Simulation summary

compound, case, theory, remark, mean bond distance of the stretching bonds [Å], bond-projected interatomic force constant in Cartesian coordinates [eV/Å²], participation of the named motion in the band [%]
α-cristobalite SiO2(101) with 2.4 OSiMe3 and 2.4 OH per nm², "band of the antisymmetric Si-C stretch of CH3 bonded to Si (mixed with the rock of CH3 bonded to Si; one mode per cell) at the reacting site after the step O-H* + SiMe3(NMe2) → O-SiMe3* + HNMe2, 1.6 nm² cell", r2SCAN+rVV10, one of several forms of this termination; the product may have lower forms, 1.864, 14.9, 47